Task: estimate the rMS-RPBEl result for Hf6SnBi2 [P-62c] (remark: doubtful: it includes the strain energy of another functional's geometry).
Answer: energy per atom referenced to the P6̄2m-ordered phase with 50% unlike pairs 30.25 meV per atom